DFT results

Within r2SCAN+rVV10, the (010) surface of Ag2CdGeS4 (Pmn21) is found to have an ionization energy of 5.72 eV. Within r2SCAN, the (100) face of Li2ZnF4 (C2/m) is found to have an ionization energy of 8.15 eV. Within r2SCAN+rVV10, the (001) surface of Cs3SbI (C2/m) is found to have an ionization energy of 2.18 eV. The (100) face of SiO2 (I-42d) was studied in r2SCAN, where its ionization energy equals 8.66 eV. Measurements on SiO2 (amorphous) find an ionisation energy of 9.4 eV. Within r2SCAN, the (010) face of Mg2CdS3 (Fdd2) is found to have an ionization energy of 6.61 eV. Within r2SCAN, the (013) face of NaBi4Cu3W8O32 (P-1) is found to have an ionization energy of 5.57 eV. Within r2SCAN+rVV10, the (110) face of CaGaAlSe4 (Ama2) is found to have an ionization energy of 6.49 eV. The (100) face of Pb2As2O5 (P2_1/c) was studied in r2SCAN, where its ionization energy equals 5.75 eV. Within r2SCAN+rVV10, the (111) face of Tl2Pb2Te3 (C2/c) is found to have an ionization energy of 4.46 eV. Within r2SCAN+U+rVV10, the (10-10) face of Zn2Mo3O8 (P6_3mc) is found to have an ionization energy of 4.72 eV. Experimentally, Zn2Mo3O8 (P63mc) has an ionisation energy of 6.3 eV (polycrystalline film, UPS). Within r2SCAN+rVV10, the (010) surface of CdZn2Te3 (Cc) is found to have an ionization energy of 5.42 eV. The (10-11) face of Ti2SnO6 (P-31m) was studied in r2SCAN+U+rVV10, where its ionization energy equals 7.61 eV. Within r2SCAN, the (100) surface of Mg26CdSe27 (Fm-3m) is found to have an ionization energy of 5.51 eV. The (111) surface of BiInO4 (P2/c) was studied in r2SCAN+rVV10, where its ionization energy equals 6.16 eV. The (001) face of NbSe2Br2 (P-1) was studied in r2SCAN+rVV10, where its ionization energy equals 5.46 eV. Within r2SCAN, the (010) surface of Ag2MgGeO4 (Pc) is found to have an ionization energy of 5.38 eV.